{"formula": "La3RhGa", "sg": "C2/m", "xc": "r2SCAN", "electrons per atom (filled shells, Ga 4s)": 1.2, "band centre from the Fermi level (filled shells, Ga 4s) [eV]": -5.72, "electrons per atom (filled shells, Ga 4p)": 2.1, "band centre from the Fermi level (filled shells, Ga 4p) [eV]": -1.16}
{"formula": "Sc4Mo2C3S3", "sg": "#15", "xc": "r2SCAN", "resistivity times mean free path along worst axis [×10⁻¹⁶ Ω m²]": 351}
{"formula": "PdPt3Cu6", "sg": "P21/m", "xc": "r2SCAN", "formation energy [eV/atom]": -0.14}
{"formula": "BaCaHfSnO6", "sg": "#216", "xc": "r2SCAN", "distance to the next valence band [eV]": 0.00}